Calculated properties

Formula & System & Theory & Remark & ⟨d⟩ of the stretching bonds [Å] \\
\hline
(101) surface of α-cristobalite SiO2 with 4.9 Q³ silanols/nm² & band of the Hf-N stretch of NH bonded to Hf and N (mixed with the motion of the slab's own bonds; one mode per cell) at the reacting site after the step O-HfCl3* + Me2NNH2 → O-HfCl2(NHNMe2)* + HCl (earlier: HfCl4 binds at O-H and loses Cl as HCl), simulation cell of 1.6 nm² & GGA-PBEsol & the product may have lower forms & 1.996 \\